Calculated properties

Sc2MgO [R-3m], interstitial Br by r2SCAN -> binding energy of one added Br atom 0.19 eV, volume that one added Br atom takes up 18.1 Å³, change of the cell's net moment with one Br atom added 0.00 μB